[r2SCAN] MgBe2ZnSeS3 (Cm, monoclinic): mean nearest-neighbour (NN) distance of selenium for a coordination number of 4 = 2.350 Å, mean nearest-neighbour (NN) distance of sulfur for a coordination number of 4 = 2.268 Å
[MACE-MPA-0 (machine-learned potential)] Zr4ZnSnC2 (P-6m2): volume per atom = 17.6 Å^3/atom
[HSE06] RuCo2Al3 (P4/mmm) (remark: doubtful: it includes the strain energy of another functional's geometry): ΔHf = -0.60 eV/atom
[PET-OMat-S (machine-learned potential)] CaLaCu4 (Imm2, orthorhombic): ΔHf = -0.17 eV/atom
[SevenNet-0 (machine-learned potential)] IrNiSn4 (P4/mmm, tetragonal) (remark: without LO-TO splitting): highest phonon wavenumber at q = 0 (without LO–TO splitting) = 151 cm-1
[LDA] CaAuSb (P63mc): electronic density of states near the Fermi level (within about 0.2 eV) = 0.064 states/eV per atom, Voigt–Reuss–Hill shear modulus = 36.46 GPa, Young's modulus (Voigt–Reuss–Hill average) = 93.89 GPa, elastic modulus C11 = 140.9 GPa, elastic modulus C12 = 79.90 GPa, elastic modulus C13 = 42.61 GPa
[MACE-MPA-0+D3(BJ) (machine-learned potential)] YTlSe3 (R3m, rhombohedral) (remark: without LO-TO splitting): highest phonon wavenumber at q = 0 (without LO–TO splitting) = 211 cm-1
[r2SCAN] Ca2Mg2SiGe5 (Pm, monoclinic): crystallographic density Dx = 3.603 g/cc, average nearest-neighbour interatomic distance = 2.593 Å, cell parameter a = 6.831 Å, unit-cell edge length b = 4.259 Å, unit cell dimension c = 8.238 Å, angle β between the conventional lattice vectors a and c = 90.41 °
[PBEsol] AgGaGeSe4 (I-4): hole effective mass (harmonic mean over directions) = 0.247 m₀, Voigt–Reuss–Hill shear modulus = 19.85 GPa, Young's modulus (Voigt–Reuss–Hill average) = 50.33 GPa, elastic modulus C11 = 51.17 GPa, elastic modulus C12 = 22.92 GPa
[MS2] LiPdGa2 (Fm-3m, cubic): ΔHf = -0.57 eV/atom
[HSE06] Pb2CdTeO6 (Fm-3m): ΔHf = -1.07 eV/atom
[PBEsol] V3PdN (Pm-3m, cubic): bulk resistivity at room temperature = 30.4 micro-ohm cm